| crystal | case | functional | remark | result |
|---|---|---|---|---|
| clean Si(001)-(2×1) surface | reaction Si2H6(g) → SiH3* + SiH3* (dissociative adsorption; the two halves go to the two atoms of one dimer) at whichever two nearby dimer atoms give the lowest path (bare Si and bare Si), in-plane supercell area 2.36 nm² | rev-vdW-DF2//r2SCAN+rVV10 | r2SCAN+rVV10 missed its lab check on barriers; a lower path may exist | barrier height referenced to the adsorbed state 0.68 eV; E$_{TS}$ relative to separated reactants 0.08 eV; reverse reaction barrier 2.44 eV; maximum uphill energy along the reaction pathway, from any state to any later one 0.68 eV |
| amorphous HfO$_{2}$ surface bearing 6.7 OH groups per nm² | reaction C5HF6O2* + H* → Hhfac at a full inhibitor layer of hexafluoroacetylacetone (enol) (bound by Hhfac + OH* → C5HO2F6* + H2O; 2.5 per nm²), in-plane cell area 1.19 nm² | rev-vdW-DF2//r2SCAN+rVV10 | r2SCAN+rVV10 missed its lab check on layers' densities and losses; one patch of a glass that a learned potential made | activation energy E$_{a}$ 1.59 eV; reaction energy to the adsorbed products 1.57 eV; reaction energy including product desorption 1.94 eV; ΔE$_{des}$ (gaseous product) 0.38 eV |
| clean Ge(001)-(2×1) surface | reaction BH3(g) → BH2* + H* (dissociative adsorption) at neighbouring atoms of two dimers in one row (bare Ge and bare Ge), in-plane supercell area 2.56 nm² | HSE06-D3(BJ)//r2SCAN+rVV10 | r2SCAN+rVV10 missed its lab check on barriers | barrier height referenced to the adsorbed state 0.75 eV; E$_{TS}$ relative to separated reactants -0.70 eV; reverse reaction barrier 0.49 eV |
| methylated amorphous SiO$_{2}$ as a model for SiOCH, with 2.8 Si–CH$_{3}$ nm⁻² and 1.4 OH nm⁻² | reaction O-H* + MoOCl4 → O-MoOCl3* + HCl, in-plane cell area 1.45 nm² | ωB97M-V//r2SCAN+rVV10 | r2SCAN+rVV10 missed its lab check on barriers; one patch of a glass that a learned potential made; the slab may have a lower form | surface reaction barrier starting from the adsorbed state 0.83 eV; E$_{TS}$ relative to the separated reactants -0.03 eV |
| amorphous TiO$_{2}$ surface bearing 4.1 OH groups per nm² | reaction MoO2(acac)2 → MoO2(acac)* + acac* (MoO2(acac)2 = bis(acetylacetonato)dioxomolybdenum), in-plane cell area 1.46 nm² | HSE06-D3(BJ)//r2SCAN+rVV10 | r2SCAN+rVV10 missed its lab check on barriers; a higher saddle may lie on the way; a lower, reacted state exists; an unconfirmed saddle; one patch of a glass that a learned potential made | surface reaction barrier starting from the adsorbed state 0.78 eV |
| AlN(0001) with every outermost Al atom capped, 75% by NH$_{2}$ and 25% by NH$_{3}$ | reaction NH2* + AcOH → OAc* + NH3 (AcOH = acetic acid), in-plane cell area 1.00 nm² | ωB97M-V//r2SCAN+rVV10 | r2SCAN+rVV10 missed its lab check on barriers; a lower path may exist; the polar slab has an unscreened field | surface reaction barrier starting from the adsorbed state 2.76 eV; E$_{TS}$ relative to the separated reactants 2.20 eV; highest barrier measured from an on-path minimum 2.84 eV |
| disordered RuO2 layer on Ru(0001), with 3.8 OH per nm² (a model of ruthenium's native oxide) | reaction HfCl4 → HfCl3* + Cl*, 1.57 nm² cell | optB88-vdW//r2SCAN+rVV10 | r2SCAN+rVV10 missed its lab check on barriers; from a constrained structure, not a true saddle; includes a change of the surface's moments; its electronic state is in doubt; one patch of a glass that a learned potential made | surface reaction barrier starting from the adsorbed state 0.05 eV |
| YF3(010) | ligand transfer F* + Hhfac → hfac* + HF, which hands hfac to a top Y atom (originally bonded to 8 F), 1.66 nm² cell | ωB97M-V//r2SCAN+rVV10 | r2SCAN+rVV10 missed its lab check on barriers | E(TS) − E(adsorbed state) 0.74 eV; transition state energy with respect to the separated reactants -0.54 eV; reverse reaction barrier with the products still adsorbed 0.08 eV |
| Pt(111) (clean surface) | reaction Hf(OtBu)4 → Hf(OtBu)3* + OtBu* (Hf(OtBu)4 = tetrakis(tert-butoxo)hafnium), in-plane cell area 1.67 nm² | optB88-vdW//r2SCAN+rVV10 | r2SCAN+rVV10 missed its lab check on barriers; its electronic state is in doubt; the saddle may be that of another motion | surface reaction barrier starting from the adsorbed state 0.83 eV; E$_{TS}$ relative to the separated reactants -1.47 eV |
| W(110) with 3.5 Br per nm² on its terrace | etch step *WBr3 + *Br → WBr4(g) (the W is an adatom, and takes Br from the terrace), 1.13 nm² cell | r2SCAN+rVV10 | not checked against measurements; the initial surface has a lower form; the products lie above the transition state; the saddle covers only part of the step; the saddle may be that of another motion | activation energy barrier 0.13 eV |
| amorphous WO3 with 4.1 OH per nm² (a model of tungsten's native oxide), carrying the product of O-H* + MoO2Cl2 → O-MoO2Cl* + HCl | reaction MoO2Cl* + H2 → MoHO2* + HCl, in-plane cell area 1.46 nm² | r2SCAN+rVV10 | not checked against measurements; a lower path may exist; one patch of a glass that a learned potential made; the precursor's own reaction is doubtful | surface reaction barrier starting from the adsorbed state 1.36 eV; E$_{TS}$ relative to the separated reactants 1.33 eV |
| hydroxylated wurtzite ZnO(10-10), with 3.0 terminal OH, 3.0 bridging OH and 3.0 H2O per nm² | reaction O-H* + ZrCl4 → O-ZrCl3* + HCl (first ligand exchange), in-plane supercell area 1.34 nm² | ωB97M-V//r2SCAN+rVV10 | r2SCAN+rVV10 missed its lab check on barriers; other bonds change too; the saddle may be that of another motion | barrier height referenced to the adsorbed state 1.41 eV; E$_{TS}$ relative to separated reactants -1.08 eV; reverse activation barrier measured from the adsorbed final state 0.11 eV |